## amorphous In-Ga-O with In:Ga = 1:5, Ga atom (bonded to 5 O at 1.82 to 2.01 Å), quenched, defect-free, sample ID 5
r2SCAN results
remark: such values missed their lab check; a learned potential made the glass
quadrupole coupling C_Q of ⁷¹Ga: 20.5 MHz
field-gradient asymmetry η: 0.81